PBE predicts that YAl3N4 in Cmmm (-1.5% biaxial strain in the (001) plane) has a min. optical phonon freq. at Γ (imag. as negative) of 154.2 1/cm and an ε_∞ (isotropic average) of 6.831.

r²SCAN gives ordered W0.375Mo0.625 in #35 (uniaxial strain ε = +1.2% along [100]) a distance from W to its farthest first-shell neighbor of 2.750 Å and a mean lateral strain ε_lat of -0.332 %.